Calculated properties

We ran HSE06 on r2SCAN geometries on an O atom (bonded to 2 In and 2 Zn; 3.46 Å from the defect) at an O vacancy (charge 0; the missing O was bonded to 2 In and 2 Zn; nearest metals Zn at 1.6 Å, Zn at 1.7 Å, In at 2.0 Å, In at 2.3 Å and Ga at 3.3 Å) in amorphous In-Ga-Zn oxide (In:Ga:Zn = 5:1:3) (remark: such values missed their lab check; a learned potential made the glass; the structure isn't a minimum in HSE06) and found that its oxygen-17 quadrupolar coupling C_Q is 2.64 MHz.